DFT results

formula  system  functional  remark  result
α-cristobalite SiO$_2$(101) with single silanols (one OH per surface Si) at 4.9 per nm²  reaction O-Hf(MeCp)2(OMe)* + H2O → O-Hf(MeCp)(OH)(OMe)* + MeCpH (co-reactant's ligand exchange; following O-H* + Hf(MeCp)2Me(OMe) → O-Hf(MeCp)2(OMe)* + CH4; the grafted Hf is bonded to one O of the surface), 1.63 nm² cell  RPBE//r2SCAN+rVV10  r2SCAN+rVV10 missed its lab check on barriers; a higher saddle may lie on the way  activation barrier relative to the adsorbed state 1.08 eV; apparent barrier referenced to separated reactants 0.71 eV; reverse activation barrier measured from the adsorbed final state 1.27 eV; effective energy barrier including the desorption step (largest climb from any state to any later state) 1.15 eV
Si(100)-(2×1) passivated with one F per dimer atom (two per dimer)  etch step (*Si)2(*SiF)Si• + SF6(g) → (*Si)2(*SiF)SiF + SF5(g) (the dangling bond taking F from SF6), 1.18 nm² cell  HSE06-D3(BJ)//r2SCAN+rVV10 with a CCSD(T) cluster correction  this method missed its lab check on barriers; semilocal DFT tends to lower or remove radicals' barriers  activation barrier relative to the adsorbed state 1.02 eV; energy of the TS referenced to the separated reactants 0.79 eV; overall activation barrier including product desorption (maximum energy increase from any state to a subsequent one) 1.02 eV